DFT results

## ordered Hf<sub>0.5</sub>Zr<sub>0.5</sub>O<sub>2</sub> (Pc, no. 7), Mg-La pair (Mg<sub>Hf</sub>–La<sub>Hf</sub>), an ordered alloy, in its lowest form at each charge
r²SCAN results
remark: not checked against measurements
defect relaxation volume in charge state -1 at E<sub>F</sub> = E<sub>VBM</sub>: 12.5 Å³
relaxation volume at charge -1, Fermi level at the bottom of the conduction band: 10.4 Å³
change in formation energy per unit tensile biaxial strain in the (001) plane for charge state -1 with the Fermi level at the valence band maximum: -140 meV/%
strain sensitivity of the charged-state formation energy at the VBM, q = -1, uniaxial tensile stress along [100], signed per unit tensile strain: 47 meV/%

## 4H-silicon carbide (P6<sub>3</sub>mc, no. 186), Ga-Cl pair (Ga<sub>Si</sub>–Cl<sub>C</sub>), in its lowest form at each charge
r²SCAN results
remark: not checked against measurements
defect relaxation volume in charge state +2 at E<sub>F</sub> = E<sub>VBM</sub>: 13.7 Å³
relaxation volume at charge +2, Fermi level at the bottom of the conduction band: 14.4 Å³
change in formation energy per unit tensile biaxial strain in the (001) plane for charge state +2 with the Fermi level at the valence band maximum: -423 meV/%
rate of change of the formation energy with uniaxial-stress tensile strain along [100], q = +2, Fermi energy at the valence band edge, lowest value over orientations: -188 meV/%
maximum strain derivative of the defect formation energy over orientations, uniaxial tension along [100], charge state +2, Fermi level at the VBM: -159 meV/%

## GaP (gallium phosphide), H-S pair (H<sub>i</sub>–S<sub>P</sub>), in its lowest form at each charge
DD-r2SCAN results
remark: the pair may not be bound; not checked against measurements
defect relaxation volume in charge state +2 at E<sub>F</sub> = E<sub>VBM</sub>: 14.6 Å³
relaxation volume at charge +2, Fermi level at the bottom of the conduction band: 8.8 Å³
biaxial strain coefficient of the defect formation energy ((001) plane, tensile positive), lowest value over all orientations, charge state +2, Fermi energy at the valence-band edge: -95 meV/%
(dE_f/dε_∥)_max over orientations, (001) biaxial strain, tension positive, q = +2, E<sub>F</sub> = E<sub>VBM</sub>: -93 meV/%
rate of change of the formation energy with uniaxial-stress tensile strain along [110], q = +2, Fermi energy at the valence band edge, lowest value over orientations: -65 meV/%
maximum strain derivative of the defect formation energy over orientations, uniaxial tension along [110], charge state +2, Fermi level at the VBM: -28 meV/%

## monoclinic hafnium oxide (P2<sub>1</sub>/c, no. 14), Sn-Lu pair (Sn<sub>Hf</sub>–Lu<sub>Hf</sub>), in its lowest form at each charge
HSE results
remark: not checked against measurements
relaxation volume of the defect with charge 0: 7.5 Å³

## Al<sub>3</sub>Sc (scandium trialuminide) (Pm-3m, no. 221), Ta_Al at the (111) CTB, a mirror twin
r2SCAN (VASP) results
ΔV<sub>rel</sub> at a site remote from the fault plane: 6.4 Å³

## corundum (alumina), N-Ge pair (N<sub>O</sub>–Ge<sub>Al</sub>), in its lowest form at each charge
DD-r2SCAN results
remark: the pair may not be bound; not checked against measurements
defect relaxation volume in charge state -2 at E<sub>F</sub> = E<sub>VBM</sub>: 16.1 Å³
relaxation volume at charge -2, Fermi level at the bottom of the conduction band: 0.0 Å³
change in formation energy per unit tensile biaxial strain in the (001) plane for charge state -2 with the Fermi level at the valence band maximum: -724 meV/%
rate of change of the formation energy with uniaxial-stress tensile strain along [100], q = -2, Fermi energy at the valence band edge, lowest value over orientations: -279 meV/%
maximum strain derivative of the defect formation energy over orientations, uniaxial tension along [100], charge state -2, Fermi level at the VBM: -235 meV/%

## GaN (gallium nitride), Mn-B pair (Mn<sub>Ga</sub>–B<sub>Ga</sub>), in its lowest form at each charge
r²SCAN results
remark: not checked against measurements
relaxation volume of the defect with charge 0: -12.1 Å³
biaxial strain coefficient of the formation energy, (001) plane, tensile strain positive, charge state q = 0: 215 meV/%
strain sensitivity of the defect formation energy under [100] uniaxial tensile stress, signed minimum over orientations (q = 0): 27 meV/%
strain derivative of the defect formation energy for uniaxial stress along [100] (tensile strain positive), charge state 0, maximum over defect orientations: 99 meV/%

## Mo-Al compound Mo<sub>3</sub>Al (Pm-3n, no. 223), C interstitial (C<sub>i</sub>), most stable site, C next to 4 Mo and 2 Al
r²SCAN results
remark: rough, from a coarse k-mesh
relaxation volume ΔV<sub>rel</sub>: 9.7 Å³